DFT results

| Compound | Symmetry | lab value | Method | Result |
|---|---|---|---|---|
| monoclinic HgTeSe2 | P21/c, #14 | - | r2SCAN+rVV10 | ρ_calc 6.97 g/cm³; energy relative to the most stable decomposition products 51 meV atom⁻¹; crystal binding energy relative to isolated atoms 2.25 eV atom⁻¹ |
| monoclinic GaAl2N3 | Cm, #8 | - | r2SCAN+rVV10 | ρ_calc 4.29 g/cm³; energy relative to the most stable decomposition products 6 meV atom⁻¹; crystal binding energy relative to isolated atoms 5.50 eV atom⁻¹ |
| NaBa2InO4 | P4/mmm | - | r2SCAN | ρ_calc 5.07 g/cm³; energy relative to the most stable decomposition products 177 meV atom⁻¹; crystal binding energy relative to isolated atoms 4.51 eV atom⁻¹ |
| CrTa2O6 | P42/mnm | - | r2SCAN+rVV10 | ρ_calc 8.50 g/cm³; energy relative to the most stable decomposition products 12 meV atom⁻¹; crystal binding energy relative to isolated atoms 7.06 eV atom⁻¹ |
| ZnSe | P63mc | ZnSe (F-43m): cohesive energy = 2.58 eV per atom (heats of formation); ZnSe (zincblende, F-43m): density = 5.27 g/cm³ | r2SCAN+rVV10 | ρ_calc 5.34 g/cm³; energy relative to the most stable decomposition products -494 meV atom⁻¹; crystal binding energy relative to isolated atoms 3.02 eV atom⁻¹ |
| trigonal ZrTeSe | P3m1, #156 | - | r2SCAN+rVV10 | ρ_calc 5.81 g/cm³; energy relative to the most stable decomposition products 3 meV atom⁻¹; crystal binding energy relative to isolated atoms 5.04 eV atom⁻¹ |
| PbFe2(AsO4)2(OH)2 | Cc | PbFe2(AsO4)2(OH)2 (carminite, Cccm): density = 5.22 g/cm³ (natural mineral, Western Australia) | r2SCAN+U | ρ_calc 5.33 g/cm³; energy relative to the most stable decomposition products -12 meV atom⁻¹ |
| orthorhombic Zr2Al3 | Fdd2, #43 | density = 4.7 g/cm³ (X-ray density) | r2SCAN+rVV10 | ρ_calc 4.72 g/cm³; energy relative to the most stable decomposition products 10 meV atom⁻¹; crystal binding energy relative to isolated atoms 5.21 eV atom⁻¹; Fermi-level density of states 0.48 per eV per atom |
| orthorhombic indium(I) iodide (InI) | Cmcm, #63 | density = 5.32 g/cm³ (orthorhombic, 298 K), cohesive energy = 2.35 eV per atom | r2SCAN+rVV10 | ρ_calc 5.58 g/cm³; energy relative to the most stable decomposition products -50 meV atom⁻¹; crystal binding energy relative to isolated atoms 2.57 eV atom⁻¹ |
| monoclinic AgCdGaTe3 | Cm, #8 | - | r2SCAN | ρ_calc 5.77 g/cm³; energy relative to the most stable decomposition products 22 meV atom⁻¹; crystal binding energy relative to isolated atoms 2.66 eV atom⁻¹ |
| Mg6Cu2In | P-62m | - | r2SCAN | ρ_calc 3.72 g/cm³; energy relative to the most stable decomposition products 87 meV atom⁻¹; crystal binding energy relative to isolated atoms 2.29 eV atom⁻¹; Fermi-level density of states 0.34 per eV per atom |
| monoclinic InGe3Bi | P21/m, #11 | - | r2SCAN+rVV10 | ρ_calc 7.62 g/cm³; energy relative to the most stable decomposition products 280 meV atom⁻¹; crystal binding energy relative to isolated atoms 3.21 eV atom⁻¹; Fermi-level density of states 0.43 per eV per atom |
| trigonal Ca18Ga17SbSe18S27 | P3m1, #156 | - | vdW-DF-cx | ρ_calc 3.66 g/cm³; energy relative to the most stable decomposition products 46 meV atom⁻¹ |
| orthorhombic NaSi2N3 | Cmc21, #36 | - | r2SCAN | ρ_calc 3.19 g/cm³; energy relative to the most stable decomposition products -133 meV atom⁻¹; crystal binding energy relative to isolated atoms 5.34 eV atom⁻¹ |
| CrB-type vanadium monoboride | - | density = 5.6 g/cm³ | r2SCAN | ρ_calc 5.72 g/cm³; energy relative to the most stable decomposition products -56 meV atom⁻¹; crystal binding energy relative to isolated atoms 6.35 eV atom⁻¹; Fermi-level density of states 0.28 per eV per atom |
| monoclinic BiCu8In7Se8S8 | C2, #5 | - | r2SCANh | ρ_calc 5.40 g/cm³; energy relative to the most stable decomposition products 28 meV atom⁻¹ |
| orthorhombic BaMg4Ga2 | Cmmm, #65 | - | r2SCAN | ρ_calc 3.56 g/cm³; energy relative to the most stable decomposition products 21 meV atom⁻¹; crystal binding energy relative to isolated atoms 2.35 eV atom⁻¹; Fermi-level density of states 0.46 per eV per atom |
| rhombohedral Eu7Er8YTe16 | R-3m, #166 | - | r2SCAN+rVV10 | ρ_calc 7.79 g/cm³; energy relative to the most stable decomposition products 6 meV atom⁻¹; Fermi-level density of states 0.43 per eV per atom |
| cubic Ni4TiGeO8 | F-43m, #216 | - | r2SCAN+U | ρ_calc 5.62 g/cm³; energy relative to the most stable decomposition products 2 meV atom⁻¹ |
| zinc-blende aluminum phosphide | F-43m, #216 | density = 2.4 g/cm³ (cubic, 300 K), cohesive energy = 186.85 kcal/mol, or 4.0513 eV per atom (sphalerite, heat of atomization from formation and evaporation heats) | r2SCAN+rVV10 | ρ_calc 2.36 g/cm³; energy relative to the most stable decomposition products -562 meV atom⁻¹; crystal binding energy relative to isolated atoms 4.39 eV atom⁻¹ |
| monoclinic BaRh2Si9 | C2/c, #15 | - | r2SCAN | ρ_calc 4.76 g/cm³; energy relative to the most stable decomposition products 12 meV atom⁻¹; crystal binding energy relative to isolated atoms 4.96 eV atom⁻¹ |
| tetragonal BaGaAlS4 | P4/nbm, #125 | - | r2SCAN+rVV10 | ρ_calc 3.38 g/cm³; energy relative to the most stable decomposition products 12 meV atom⁻¹; crystal binding energy relative to isolated atoms 4.61 eV atom⁻¹ |
| rhombohedral aluminium sulfide (Al2S3) | R-3c, #167 | density = 2.36 g/cm³ (γ); Al2S3 (P61): cohesive energy = 4.59 eV per atom (heats of formation) | r2SCAN | ρ_calc 2.89 g/cm³; crystal binding energy relative to isolated atoms 4.42 eV atom⁻¹ |
| rhombohedral MgZr3Ni8 | R3m, #160 | - | r2SCAN | ρ_calc 7.90 g/cm³; energy relative to the most stable decomposition products 16 meV atom⁻¹; crystal binding energy relative to isolated atoms 5.05 eV atom⁻¹; Fermi-level density of states 0.67 per eV per atom |
| orthorhombic PrGa4 | Imma, #74 | - | r2SCAN | ρ_calc 6.97 g/cm³; energy relative to the most stable decomposition products 58 meV atom⁻¹; Fermi-level density of states 0.34 per eV per atom |
| orthorhombic Tl3HCl4 | Pmn21, #31 | - | r2SCAN | ρ_calc 4.76 g/cm³; energy relative to the most stable decomposition products 52 meV atom⁻¹; crystal binding energy relative to isolated atoms 2.69 eV atom⁻¹ |
| orthorhombic Cs2Se2 | Immm, #71 | - | r2SCAN+rVV10 | ρ_calc 3.74 g/cm³; energy relative to the most stable decomposition products 43 meV atom⁻¹; crystal binding energy relative to isolated atoms 2.88 eV atom⁻¹ |
| Li2CdSiSe4 | I-42m | - | r2SCAN+rVV10 | ρ_calc 4.15 g/cm³; energy relative to the most stable decomposition products 8 meV atom⁻¹; crystal binding energy relative to isolated atoms 3.47 eV atom⁻¹ |
| full-Heusler Fe2TaAl | Fm-3m | - | r2SCAN | ρ_calc 10.52 g/cm³; energy relative to the most stable decomposition products -36 meV atom⁻¹; crystal binding energy relative to isolated atoms 5.51 eV atom⁻¹ |
| hexagonal LaRh3Ga2 | P6/mmm, #191 | - | r2SCAN | ρ_calc 9.29 g/cm³; energy relative to the most stable decomposition products -70 meV atom⁻¹; crystal binding energy relative to isolated atoms 5.19 eV atom⁻¹; Fermi-level density of states 0.53 per eV per atom |
| orthorhombic NbPt2 | Immm, #71 | - | r2SCAN | ρ_calc 16.90 g/cm³; energy relative to the most stable decomposition products -47 meV atom⁻¹; crystal binding energy relative to isolated atoms 6.68 eV atom⁻¹; Fermi-level density of states 0.54 per eV per atom |
| cubic Sr6MnO8 | Fm-3m, #225 | - | r2SCAN | ρ_calc 4.72 g/cm³; energy relative to the most stable decomposition products 104 meV atom⁻¹; crystal binding energy relative to isolated atoms 5.23 eV atom⁻¹ |